1. Mg2Cd2Se3S in Pmm2: HSE06 (remark: doubtful: it includes the strain energy of another functional's geometry) excess enthalpy over a mechanical mixture of Pmmn MgCdS2 and Pmmn MgCdSe2 5.746 meV per atom